[DFT (LDA)] Sb8Te3 (C2/m), S substituting for Te (6-fold site), 1 in 9 (remark: doubtful: it includes the strain energy of another functional's geometry): substitutional energy = -0.34 eV
[PET-OMAD-S (machine-learned potential)] Sc5Te8 (C2/m), P_{Te} (site 2 of 3), 1 in 16: substitutional energy = 1.65 eV
[DFT (LDA)] GaAl3N4 (P21), Ge_{Ga}, 1 in 4 (remark: doubtful: it includes the strain energy of another functional's geometry): substitutional energy = 2.97 eV
[hybrid DFT (HSE06)] FeSeO3F (P21/c), S_{O} (site 1 of 3), 1 in 24 (remark: not the ground state; doubtful: the cell isn't fully relaxed): substitutional energy = 2.71 eV